| formula | symmetry | case | theory | remark | result |
|---|---|---|---|---|---|
| InAu₂BaS₄ | I222, orthorhombic | - | PET-OMat-S (machine-learned potential) | - | minimum optical phonon frequency ω_min at the Γ point (imaginary modes negative) 27.66 cm^-1 |
| AlRh2NiC | P4/mmm | - | MACE-MPA-0 (machine-learned potential) | - | B0 211 GPa |
| GaIn₃NSb₃ | R3m, rhombohedral | - | PBEsol | - | minimum optical phonon frequency ω_min at the Γ point (imaginary modes negative) 25.09 cm^-1 |
| YCa₂S₃ | P-3m1, trigonal | uniaxial [0001] strain of +3%, laterally clamped | r²SCAN | without LO-TO splitting | ω_max(Γ) 296 cm^-1 |
| GaIn₂Te₂Se | P-3m1, trigonal | ε_biax = +3% in the (11-20) plane | PBEsol | - | volume per atom 26.9 Å³/atom |
| Co₂YMg₂ | I4/mmm, tetragonal | - | PET-OMat-S (machine-learned potential) | without LO-TO splitting | ω_max(Γ) 333 cm^-1 |
| ordered RaBa₀.₅Sr₁.₅Se₃ | Cm, monoclinic | - | PBEsol | doubtful: it relaxed to a cell whose proportions differ from the given one's by over 8% | harmonic mean of the directional hole effective masses 0.427 mₑ; modulus of rigidity (Hill average) 24.16 GPa; E_Hill 60.64 GPa; max. Γ phonon freq. (computed cell) 170.0 cm^-1; energy of mixing ΔE_mix (reference states: RaSr₂Se₃ and RaBa₂Se₃, both in space group P-3m1) 5.013 meV/atom; νH 0.255 |
| V₃ZrCN₃ | Amm2, orthorhombic | - | TM | - | electronic density of states near the Fermi level (within about 0.2 eV) 0.452 states/eV per atom |
| Zr₃C₂S | P6₃/mmc, hexagonal | - | HSE06 | - | theoretical bandgap energy 0.00 eV |
| WOF₃ | Cmcm, orthorhombic | ε_biax = +0.8% in the (100) plane | r²SCAN+rVV10 | doubtful: two programs disagree under rVV10 | unit-cell parameter a 8.109 angstrom |
| InCdTlI₆ | P312, trigonal | - | MACE-MPA-0 (machine-learned potential) | - | C44 3.63 GPa; max. Γ phonon freq. (computed cell) 124.8 cm^-1; νH 0.359; longitudinal wave velocity of the polycrystalline aggregate 1.679 km/s; transverse wave speed cT in a polycrystalline solid 0.787 km/s; ΘD (elastic) 74.11 K |
| Mo2SiGe3 | Cm | - | PET-OMAD-S (machine-learned potential) | - | volume per atom 14.4 Å³/atom |
| NiBaO₂ | Cmcm, orthorhombic | +1.2% shear, axes [001] and [010] | r²SCAN | without LO-TO splitting | ω_max(Γ) 604 cm^-1 |
| ordered Cd₀.₂₅Zn₀.₇₅S₀.₇₅Te₀.₂₅ | P3m1, trigonal | -1.5% strain applied along the [1-100] axis | Stillinger-Weber (force field) | - | volume per atom 23.2 Å³/atom |
| VPt | Cmmm | - | PBEsol | without LO-TO splitting | ω_max(Γ) 293 cm^-1 |
| Au3NbTe4 | P-43m | - | HSE06 | - | theoretical bandgap energy 1.61 eV |